{"compound": "Ta6As5P", "space_group": "P-62m", "method": "SCAN", "formation energy [eV/atom]": -0.61}
{"compound": "orthorhombic Mg₂GeO₄", "space_group": "Imma", "method": "r²SCAN+D3(BJ)", "formation energy [eV/atom]": -2.61}